Computed values

crystal & space group & case & functional & result \\
\hline
BaCuAs & P-6m2 & - & r²SCAN+rVV10 & energy above the convex hull 0.0 meV atom⁻¹; atomization energy per atom 4.05 eV atom⁻¹; D_calc 6.21 g/cc \\
Ca3TcO6 & R-3 & - & DFT-r2SCAN & average electron effective mass 3.40 m0 \\
YZrRuIr & F-43m & 99Ru Mössbauer spectrum & DFT-r2SCAN & δIS (Ru, rel. to Ru metal) -0.20 mm/s; signed quadrupole coupling constant (QCC) of Ru 0.00 mm/s \\
LuSF & R-3m & - & r²SCAN shifted to the HSE06 gap & refractive index perpendicular to the c axis at 589 nm 2.20; refractive index nc at 589 nm 2.28 \\
Sc4Co2RhGa & R-3m & - & DFT-r2SCAN & d ln M/d ln V 1.20; bulk modulus −V(∂P/∂V) 104 GPa \\
HoRh2Ge2 & I4/mmm & - & DFT-r2SCAN & V/N 17.2 Å^3/atom \\
Ca5MgNi4 & C2/m & - & DFT-r2SCAN & plasma frequency 2.90 eV; Fermi-surface rms average of vF 3.41 ×10⁵ m/s; ρ·λ 22.0 ×10⁻¹⁶ Ω m²; minimum plasma energy ħω_p 2.56 eV; largest intraband plasma frequency 3.21 eV; resistivity–mean free path product along the best axis 16.1 ×10⁻¹⁶ Ω m² \\
SrCaAgAu & Amm2 & - & DFT-r2SCAN & interband ε2 at 0.5 eV 33; interband ε2 at 0.75 eV 41; interband ε2 at 1 eV 25; interband ε2 at 1.25 eV 17; interband ε2 at 1.5 eV 12; interband ε2 at 2 eV 11 \\
AgCuTiS3 & P21/m & - & DFT-r2SCAN & m*h,b 0.36 m0; mh* (14° from a) 1.7 m0; hole effective mass at 14° from the normal to the ab plane 1.8 m0 \\
Cd2AsCl & Pmma & - & r²SCAN+rVV10 & energy separation ΔE to the next valence band 0.05 eV \\
CoIrGa2 & P4/mmm & - & DFT-r2SCAN & maximum spin moment within an atomic sphere 1.26 μ_B \\
CoMn5S8 & F-43m & - & DFT-r2SCAN & density of electronic states at εF 0.39 per eV per atom \\
Mn2Fe2IrPtAl2 & P-4m2 & - & DFT-r2SCAN & V/N 13.6 Å^3/atom \\
Cs2TlTiCl6 & P-1 & - & r²SCAN+U+rVV10 & hole effective mass mh* at 22° from [001] 6.9 m0; mh* (6° from a) 7.6 m0; effective mass of holes at 5° to the ac-plane normal 22 m0 \\
YW2Si2C & P4/mmm & - & DFT-r2SCAN & ⟨q_Bader⟩(Y) 1.78 e; ⟨q_Bader⟩(W) 0.62 e; ⟨q_Bader⟩(Si) -0.66 e; ⟨q_Bader⟩(C) -1.68 e \\
V3Ru2Ga2 & R-3m & - & DFT-r2SCAN & EFG Vzz (Ru) 2.82 ×10²¹ V/m²; (Vxx − Vyy)/Vzz at the Ru site 0.00; Ru quadrupolar coupling constant CQ (absolute value) 31.4 MHz; frequency of the uppermost Ru NQR line 9.42 MHz; EFG Vzz (Ga) 3.38 ×10²¹ V/m²; (Vxx − Vyy)/Vzz at the Ga site 0.00 \\